DFT results

| Formula | Symmetry | Functional | Result |
|---|---|---|---|
| BiMo₂O₇ | P4/nbm | r2SCAN+rVV10 | crystallographic density Dx 5.53 g/cm3; decomposition energy (negative if stable) 123 meV per atom; cohesive energy 5.31 eV/atom; DOS at EF 0.16 per eV per atom |
| Si₂CNF | P3m1 | DFT-HSE06 | calculated minimum direct energy gap 5.08 eV |
| Ti₄CrMnInAl | R3m | DFT-r2SCAN | calculated bandgap energy 0.0 eV |
| Rb₂CuFeCl₆ | Fm3̄m | HSE06+D3 | calculated bandgap energy 1.8 eV |